Calculated properties

a mean-field microkinetic model on rev-vdW-DF2 (worse than guessing on published processes) predicts that Ir thermal ALD on the Ir(111) surface with Ir(acac)3 as the precursor and B2H6 as the co-reactant (doses: 10 Pa for 2 s then 100 Pa for 10 s, with 5 s purges, acac: acetylacetonate) (remark: this model missed its lab check; the model has no sink for the precursor's carbon, so any that stays limits growth; saturation is unsure, as dense layers rebuild the surface; no growth of Ir, with solid B13C2 favoured; that may be false, as this functional puts deposition too far uphill) has a net Ir deposition per ALD cycle at 100 °C of 0.00 atoms/nm².